HSE06 ΔSCF run on SiO2/Si(110), added As atom (bonded to 2 O at 1.77 Å and 1 Si at 2.45 Å; 1.5 Å into the amorphous SiO2 from the interface) at a Si dangling bond (backed by two O and one Si) with As in place of the Si (charge 0; 1.5 Å into the amorphous SiO2 from the interface) in a stack (remark: atoms' shifts narrowly missed their lab check; one small model of the interface) finished: difference of the As 3d binding energy from that of gaseous AsH3 (the solid's counted from the valence band maximum of Si, and the gas's from the vacuum level) = -6.24 eV